Simulation summary

We ran r2SCAN meta-GGA on the (101) surface of Nb5Te4 (I4/m) (3.4 Å film) and found that its surface energy is 1.06 J/m².